SnSi₂ (I-4m2), biaxially strained by -0.8% in the (110) plane | GFN1-xTB (tight binding) (remark: without LO-TO splitting) | highest zone-center phonon 449 cm-1
NbMoGa₁₀ (R-3) | SevenNet-0 (machine-learned potential) (remark: without LO-TO splitting) | highest zone-center phonon 196 cm-1
Na₃PO₄ (I-42m) | LDA (remark: without LO-TO splitting) | highest zone-center phonon 992 cm-1
YScInN₃ (P3m1), [11-20]–[0001] shear strain: +2.4% | PET-OMat-S (machine-learned potential) (remark: without LO-TO splitting) | highest zone-center phonon 575 cm-1
Ti₂TaNbO₈ (Pnc2) | MACE-MPA-0 (machine-learned potential) (remark: without LO-TO splitting) | highest zone-center phonon 641 cm-1
TaNbW₂Se₈ (Pm) | PET-OMAD-S (machine-learned potential) (remark: without LO-TO splitting) | highest zone-center phonon 278 cm-1
Fe₂PtNi₅ (Pmmm) | EAM (force field) (remark: without LO-TO splitting) | highest zone-center phonon 304 cm-1
MoRu2Ni2Al4 (P3m1) | PET-OMat-S (machine-learned potential) (remark: without LO-TO splitting) | highest zone-center phonon 358 cm-1
K₂ThF₆ (P-62m) | r²SCAN (remark: without LO-TO splitting) | highest zone-center phonon 446 cm-1
pyrite-type RuS₂ (Pa-3) | r²SCAN (remark: without LO-TO splitting) | highest zone-center phonon 430 cm-1
RuNiAl₂ (P4/mmm), [100]–[001] shear strain: +3% | GGA-PBE (remark: without LO-TO splitting) | highest zone-center phonon 374 cm-1
Si5C4Ge (Cm) | PET-OMat-S (machine-learned potential) (remark: without LO-TO splitting) | highest zone-center phonon 886 cm-1
GeBiSbTe₄ (P2/m) | PET-OMat-S (machine-learned potential) (remark: without LO-TO splitting) | highest zone-center phonon 169 cm-1
Pb₂TiHfO₆ (Amm2) | MACE-MPA-0 (machine-learned potential) (remark: without LO-TO splitting) | highest zone-center phonon 761 cm-1
NaScPBr (R3m) | GGA-PBE (remark: without LO-TO splitting) | highest zone-center phonon 308 cm-1
rock-salt HfN (Fm-3m) | CHGNet 0.3.0 (machine-learned potential) (remark: without LO-TO splitting) | highest zone-center phonon 220 cm-1